First-principles data

formula & case & theory & remark & quadrupole coupling C_Q of ²H [MHz] & field-gradient asymmetry η \\
\hline
reduced-density amorphous InGaZnO4 (ρ = 5.53 g cm⁻³) & H atom (of a hydroxyl; nearest O at 0.976 and 2.13 Å; its O has Ga at 1.95 Å (which has 4 O), Ga at 2.17 Å (5 O), Zn at 2.20 Å (5 O)) at interstitial H (charge +1; as a hydroxyl; nearest metals Ga at 2.4 Å, Ga at 2.6 Å, Zn at 2.6 Å, Zn at 2.9 Å and Ga at 3.0 Å) & LAK on r²SCAN geometries & such values missed their lab check, which had only other elements; a learned potential made the glass & 0.267 & 0.04 \\